{"formula": "the reaction Al(CH3)2Cl* + CuCl* → Al(CH3)2Cl2* + Cu* on Al/Cu-terminated η2-CuAl(001) (axes b < c < a)", "xc": "rev-vdW-DF2", "Cu-Cl bond length in the transition state (breaking bond) [Å]": 3.57, "d_TS(Al-Cl), forming bond [Å]": 3.01, "rigid-slab imaginary frequency at the first-order saddle point, given as a positive number [cm^-1]": 27, "net Bader charge of the adsorbate at the transition state [e]": -1.96, "zero-point vibrational energy correction to the forward reaction barrier [eV]": 0.00}
{"formula": "F-43m GaSb with [Be_Ga] = 1.1×10²¹ cm⁻³ (6.25% of Ga sites)", "case": "periodic array of neutral dopants, at the undoped r2SCAN+rVV10 lattice, no spin-orbit coupling", "xc": "HSE06 on r2SCAN geometries", "remark": "not checked against measurements", "shift of the valence band maximum on doping, referenced to the host atomic cores [eV]": 0.101, "unfolded spectral weight of the valence band maximum [%]": 99, "atom-projected weight of Be at the valence band edge E_V [%]": 1.0, "ΔE_CBM (doped minus undoped, host cores aligned) [eV]": 0.148, "retained spectral weight at the conduction band minimum (CBM) [%]": 97, "fraction of the conduction band edge state on beryllium [%]": 1.3}
{"formula": "otherwise H-covered Si(110)", "case": "band of the bend of SiH bonded to Ge and two Si (2 modes per cell) at the reacting site after the step B2H6(g) → BH3* + BH3(g) (at two bonded surface atoms (bare Ge and bare Ge)), 1.3 nm² cell", "xc": "r2SCAN+rVV10", "remark": "the product may have lower forms", "ω_harm (intensity-weighted mean) [cm^-1]": 633, "harmonic band position after H → D exchange [cm^-1]": 473}
{"formula": "H-terminated Ge(001)-(2×1)", "case": "reaction GeCl2(g) + H* → GeHCl2* (insertion in a surface bond) at a surface Sn atom next to Ge, 2.56 nm² cell", "xc": "r2SCAN+rVV10", "remark": "not checked against measurements", "ΔE_ads before reaction (negative if bound) [eV]": -0.83, "reaction energy ΔE, separated reactants → product [eV]": -1.32}